{"compound": "first intermediate in the aqueous cleavage of the Si-Si bond of SiH(OH)-Si on an edge of a ten-atom cage cut from silicon and capped with H, as on a (100) face (a cluster model of silicon) by water (helped by H3PO4)", "system": "3 further explicit waters, etchant at 1 mol/L, associative path; at this point: adduct", "method": "B3LYP-D4/C-PCM", "Si(central)–Si(leaving) bond length [Å]": 2.513}